| formula | space group | system | method | remark | result |
|---|---|---|---|---|---|
| AsCNb2 MAX phase | P6_3/mmc | - | r2SCAN+rVV10 | - | DOS within ~0.2 eV of EF 0.328 states/eV per atom |
| Ir-Cu-Al compound IrCu2Al3 | Cmmm | +3.6% biaxial strain in the (001) plane | r2SCAN meta-GGA | - | DOS within ~0.2 eV of EF 0.271 states/eV per atom; energy relative to the unstrained structure 20.96 meV atom⁻¹; avg. in-plane stress (+ = tension) 7.147 GPa |
| FGaH | F-43m | at 12 GPa | r2SCAN meta-GGA | - | DOS within ~0.2 eV of EF 0.529 states/eV per atom; Fermi-surface average of vF 3.165 10⁵ m/s |
| TaWMoP3 (tantalum tungsten molybdenum phosphide) | P3m1 | +4.5% uniaxial strain along [0001], other dimensions held | DFT (PBEsol) | doubtful: the k-mesh, or the interpolation on it, may be too coarse | DOS within ~0.2 eV of EF 0.448 states/eV per atom |